Calculated properties

We ran DFT-PBEsol on the band of the Si-B stretch of BH2 bonded to two Si (mixed with the wag of BH2 bonded to two Si; motion of the slab's own bonds; the higher in wavenumber of 2 such; one mode per cell) at the reacting site after the step BH3(g) + H* → BH2* + H2(g) (at a surface Si atom) on H-terminated Si(001)-(2×1) (supercell cross-section 2.4 nm²) (remark: the product may have lower forms) and found that its ν̃_harm is 650 cm⁻¹. We ran r²SCAN+rVV10 on the band of the symmetric C-H stretch of CH3 bonded to C (3 modes per cell) at the reacting site after the step O-H* + Hf(NEtMe)4 → O-Hf(NEtMe)3* + HNEtMe on α-cristobalite SiO₂(101) slab bearing 4.9 single silanols (≡Si-OH) per square nanometer of surface (supercell cross-section 1.6 nm²) (remark: such values missed their lab check in r2SCAN+rVV10; the product may have lower forms) and found that its mean harmonic wavenumber weighted by IR intensity is 3012 cm⁻¹, its anharmonic frequency (Morse estimate) is 2882 cm⁻¹ and its harmonic freq. (deuterated, H → D) is 2164 cm⁻¹.